Simulation summary

transition-state theory on CCSD(T)//PBE0-D3(BJ) predicts that the gas-phase reaction NiBr2 + SiH4 → NiHBr + SiH3Br (remark: not checked against measurements; the saddle lies below the separated products; the program warned about an electronic state; a large T1 diagnostic; oxidative addition wasn't searched) has a common logarithm of the pseudo-unimolecular rate constant in s⁻¹ at 200 °C with the co-reactant at 100 Pa of -4.1, a common logarithm of the pseudo-unimolecular rate constant in s⁻¹ at 300 °C with the co-reactant at 100 Pa of -2.6 and a common logarithm of the pseudo-unimolecular rate constant in s⁻¹ at 400 °C with the co-reactant at 100 Pa of -1.5.
rev-vdW-DF2 predicts that cyclo[C(CH2)CHCHCHCH]* + O* → cyclo[C(CH)CHCHCHCH]* + OH* on Ir(100) (remark: this method missed its lab check) has an activation energy E_a (reference: reactants adsorbed separately) of 1.25 eV.
RPBE//rev-vdW-DF2 gives the surface reaction SiH2I2* → SiHI2* + H* over CoSi(100) (Co/Si termination) at an iPr-amd coverage of 1.3 per nm² (1.56 nm² cell, iPr-amd: N,N'-diisopropylacetamidinate) (remark: not checked against measurements; a bond is so stretched that an adsorbate may be little more than its pieces) a ΔE_rxn (species adsorbed separately) of -0.37 eV.
r2SCAN with semicore states gives an In atom (bonded to 6 O at 2.11 to 2.43 Å) in amorphous InGaZnO_x (In/Ga/Zn molar ratio 2/3/1) (pristine, quenched model 8) (remark: such values missed their lab check, which had only other elements; a learned potential made the glass) a ¹¹⁵In NQCC (C_Q) of -204 MHz.
rev-vdW-DF2 gives an ordered monolayer of the carboxylic acid C11H5F17O2 (R-COOH → RCOO* + ½ H2, R = 1H,1H,2H,2H-perfluorodecyl) on bare Co(0001) surface (3.17 molecules/nm², 1 per cell) (remark: this kind of calculation missed its lab check) a ML thickness (top atom of uncoated substrate to top atom of film, leaving out H) of 13.9 Å.
DFT-r2SCAN gives Si on Ge's site next to interstitial Li in diamond-cubic Ge (Fd-3m) (at the measured lattice, charge +1, C2v symmetry, local vibrational mode: the 2nd highest of 6) a harm. freq. of 387 cm^-1, a harmonic wavenumber for a supercell of 64 lattice sites with single-k-point sampling of 398 cm^-1 and a wavenumber ν̃ in the harmonic approximation (Si-30 replacing Si-28 on the defect's Si site) of 375 cm^-1.
HSE06 on r2SCAN geometries gives an In atom (with a share of the trapped electrons; neighbours O at 2.14, 2.17, 2.19 and 2.32 Å; nearest metal Ga at 2.75 Å; 1.62 Å from the defect) at an O vacancy (charge 0; the missing O was bonded to 2 In and 1 Ga; nearest metals Ga at 1.5 Å, In at 1.6 Å, In at 2.3 Å, In at 3.2 Å and In at 3.5 Å) in amorphous In-Ga-Zn oxide (In:Ga:Zn = 10:1:1) (remark: such values missed their lab check, which had only other elements; a learned potential made the glass) a ¹¹⁵In NQCC (C_Q) of -336 MHz and a quadrupolar asymmetry of 0.61.
DFT-r2SCAN gives a Ga atom (bonded to 4 O; 3.25 Å from the defect) at interstitial H (charge -1; as H on metal; nearest metals Ga at 1.5 Å, Ga at 3.0 Å, Ga at 3.0 Å, Ga at 3.2 Å and Ga at 3.3 Å) in amorphous InGaO_x (In/Ga = 1/5) (remark: such values missed their lab check; a learned potential made the glass; usually not the lowest form at this charge) a ⁷¹Ga QCC (C_Q) of 13.0 MHz and a quadrupolar asymmetry of 0.83.
rev-vdW-DF2 gives Rh(110) with one top-layer Rh atom replaced by Sc a vertical position of Sc above the clean surface's outermost atoms of 0.24 Å, a deviation of the scandium atom from the regular lattice position of 0.24 Å, a nearest Sc–Rh separation of 2.71 Å, a Bader net atomic charge Q(Sc) of 1.43 e and a largest atomic displacement in the host lattice of 0.03 Å.
HSE06 ΔSCF on r2SCAN+rVV10 geometries predicts that an N atom (in C12H29N3Ta; bonded to 2 C and Ta, and to Hf of the surface) of the adsorbed product of the step O-H* + Ta(NtBu)(NEt2)3 → O-Ta(NtBu)(NEt2)2* + HNEt2 on OH-terminated m-HfO2(001) (7.6 bridging OH nm⁻²) (areal coverage of 0.95 per square nanometer) (remark: not checked against measurements; the product may have lower forms) has a core-level nitrogen 1s binding-energy shift relative to N bonded to 2 C and Ta in gaseous Ta(NtBu)(NEt2)3 of -0.03 eV.
DD-PBE0 on HSE06 geometries gives a hafnium-on-yttrium substitution paired with an aluminum-on-yttrium substitution in cubic yttrium oxide (charge 0, spin 1/2, on the Y site with 6 O at a mean 2.28 Å and the Y site with 6 O at a mean 2.28 Å, about C1 symmetry, nucleus: Hf with 6 O at 2.00 to 2.20 Å, part of the defect, 5.19 Å from the atom with the most spin) a net unpaired spin inside the atomic Voronoi polyhedron of 0.003 electrons.
DFT-r2SCAN gives an extra V atom in amorphous Ta50Si20N30 (relaxed from the largest voids, mean over sites) (remark: a learned potential made the glass) a QTAIM charge of V at the saddle point of the hop with the smallest migration barrier of 0.83 e, a QTAIM atomic volume of V at the saddle point of the hop with the smallest migration barrier of 11.2 Å^3, a V magmom at the transition state of the easiest hop of 0.5 μ_B and a V nearest-neighbor distance in the transition state of the easiest hop of 2.10 Å.
dielectric-dependent range-separated hybrid r2SCAN predicts that antimony atom replacing sulfur in a free-standing GaS monolayer (remark: such values missed their lab check) has a (+/0) thermodynamic transition level above the valence band edge of 0.71 eV, a donor ionization energy (+/0) of 3.58 eV, a (+1/0) transition level referenced to vacuum of -6.63 eV, an acceptor ionization energy (0/-) of 1.81 eV, a (0/-) thermodynamic transition level below the conduction band edge of 2.48 eV and a (0/-1) transition level referenced to vacuum of -5.53 eV.
r2SCAN+rVV10 on r2SCAN geometries predicts that Ag_i in a-SiBCN:H (8% H) (charge state q = +1, electron chemical potential at midgap, average over the cells' most stable sites) (remark: not checked against measurements; the glass is a bond-switching model; the guest binds to a flaw of the glass in some cells; the glass settled further in some cells) has an E_sol vs. bulk Ag of 1.09 eV and a solution energy relative to an isolated Ag atom of -2.08 eV.
HSE06 on r2SCAN+rVV10 geometries gives monolayer PtSe2 on a polar monolayer of CuBiP2S6 (√3×√3 on 1×1 cells, rotated by 30°, the polar layer strained to fit, the polar layer's dipole towards PtSe2, which lies on its side with the Cu) (remark: not checked against measurements) a valence band offset (VBO) of PtSe2 measured upward from the polar layer's valence band edge of 0.547 eV, an energy of the highest PtSe2 valence state with respect to the vacuum underneath the polar layer of -6.416 eV and a PtSe2 CBM referenced to the vacuum level on the polar-layer side of -4.474 eV.
DFT-HSE06 predicts that oxygen interstitial close to the amorphous HfO2/amorphous InGaZn4O7 interface (0.1 Å into a-InGaZn4O7 from interface 2, q = +2: 2 O neighbours, q = -2: 1 Ga + 1 Hf + 1 Zn neighbours) (remark: one site in one model; the glass itself may hold the carrier; not converged with the cell's size; this method missed its lab check) has a trap energy E_T − E_V for the 0/-2 transition, with respect to the a-InGaZn4O7 valence band of 1.76 eV, a thermodynamic transition level (0/-2), energy below the conduction band minimum of amorphous InGaZn4O7 of 0.71 eV, a trap energy E_T − E_V for the 0/-2 transition, with respect to the a-HfO2 valence band of 1.78 eV and a thermodynamic transition level (0/-2), energy below the conduction band minimum of amorphous HfO2 of 3.78 eV.
DFT-r2SCAN predicts that an O atom (bonded to 1 Ga and 3 Zn; to 1 Ga and 2 Zn without the defect; 3.96 Å from the defect) at interstitial H (charge -1; as a hydroxyl; nearest metals Zn at 2.2 Å, Zn at 2.4 Å, Zn at 2.5 Å, Zn at 2.6 Å and Zn at 2.7 Å) in amorphous GaZnO_x (Ga/Zn = 1/2) (remark: such values missed their lab check; a learned potential made the glass; metals trap two of the electrons, and in HSE06 such forms are almost never as stable as charge +1; includes a lasting rearrangement of the glass) has a nuclear quadrupole coupling constant C_Q of ¹⁷O of -3.22 MHz and a quadrupolar asymmetry of 0.46.
r2SCAN+rVV10 gives Mg/Zr co-substituted wurtzite-type AlN with cation fractions x_Mg = 25% and x_Zr = 25% and the dopants segregated into completely filled [0001] columns (mechanically free, Al24Mg12Zr12N48 cell, homogeneous polarity inversion along the layered hexagonal pathway) an average anion displacement relative to the cations of 0.941 Å and an effective anion charge averaged over the switching path of -2.95 e.
r2SCAN+rVV10 with HSE06 band edges predicts that interstitial Mn in Bi3SbTe6 (R-3m) (an ordered alloy, with the pure elements as reservoirs) (remark: a lower state may be missing; not checked against measurements) has an E_form (E_F at midgap) of -0.32 eV and a favored charge state for the Fermi level at the gap center of 2 e.
r2SCAN with half a core hole predicts that an O atom (neighbours Ga at 1.84 Å (which has 4 O), Ga at 1.95 Å (5 O), Ga at 2.06 Å (5 O); 3.13 Å from the defect) at an O vacancy (charge 0; the missing O was bonded to 1 In, 1 Ga and 1 Zn; nearest metals Ga at 1.5 Å, In at 1.6 Å, Zn at 2.2 Å, Ga at 3.3 Å and Ga at 3.6 Å) in amorphous InGaZnO_x (In/Ga/Zn molar ratio 1/4/1) (spectrum broadened by 1 eV, photon energies calibrated using the experimental ZnO peak) (remark: not checked against measurements; a learned potential made the glass) has a σ_peak (O K-edge absorption, 1st of 3 peaks) of 1.48 Mb, an O K-edge XAS peak cross-section (peak 2 of 3) of 0.78 Mb and a peak absorption cross section σ_peak at the oxygen K edge (3rd peak out of 3) of 0.91 Mb.
r2SCAN on r2SCAN+rVV10 geometries predicts that the reaction Ge-Ge + CH3OH → Ge-OCH3 + H-Ge of one molecule with one Ge-Ge bond in amorphous-phase GeSe (one 2.55 Å bond screened for low saddle-point energy, nearest neighbours 1 Se plus 3 Ge for the attacked Ge and 3 Se plus 1 Ge for the leaving Ge, whose remaining bonds lie 110°, 110° and 127° from this one) (remark: the same calculation in r2SCAN+rVV10 missed its lab check on reaction energies; a learned potential made the glass; other bonds change too) has a Δ_rE relative to the infinitely separated molecule and glass, negative if exoergic of 1.27 eV.
rev-vdW-DF2 predicts that N(CH3)2 loss from adsorbed Al(N(CH3)2)(Cp) to give Al(Cp)* + N(CH3)2* on Al-terminated Ni2Al3(10-11) has a length of the breaking Al-N bond in the transition state of 3.16 Å, a transition-state imaginary-mode wavenumber with immobile slab atoms, sign dropped of 57 cm^-1, a transition-state net Bader charge of the adsorbate of -0.87 e and a ZPE(TS) − ZPE(reactant state) of 0.02 eV.
DFT-HSE06 predicts that H_i in the interfacial region of GeO2 on Ge(001) (depth 1.9 Å in amorphous GeO2 measured from interface 2, 1 O bonds in the +1 charge state, 1 Ge bonds in the -1 charge state, E_F at VBM(Ge), chemical potential from isolated H2) (remark: one site in one model; not checked against measurements) has a defect formation energy in charge state +1 of -0.39 eV.
r2SCAN+rVV10 on r2SCAN geometries gives an extra Ag atom in hydrogenated amorphous silicon carbonitride (SiCN:H) with 39% H (charge 0, mean over cells' lowest sites) (remark: not checked against measurements; the glass is a bond-switching model) an E_sol vs. bulk Ag of 2.14 eV and a solution energy relative to an isolated Ag atom of -1.03 eV.